DFT results

With the RPA on the volume (on PBEsol's orbitals), we obtain for MgNa₃O₅Ta (P1̄) a RPA equilibrium volume of 11.34 Å³ per atom.

With the RPA on the volume (on r2SCAN's orbitals), we obtain for AlHMn₂O₆ (Pmn2₁) a RPA equilibrium volume of 8.47 Å³ per atom.

Calculations on CoAuO2 (P63/mmc) with the RPA on the volume (on r2SCAN's orbitals) yield a RPA equilibrium volume of 11.09 Å³ per atom.

Calculations on ZnWN2 (R3m) with the RPA on the volume (on r2SCAN's orbitals) yield a RPA equilibrium volume of 10.51 Å³ per atom.